Simulation summary

## freestanding (101)-oriented rutile GeO$_{2}$ (P42/mnm) film 10 cation layers thick, clean slab
r²SCAN+rVV10 results
remark: not checked against measurements
⟨d$_{M}$–O⟩ for surface μ_2-O: 1.83 Å
average net atomic charge (Bader) of surface oxygen with 2 cation neighbors: -1.22 e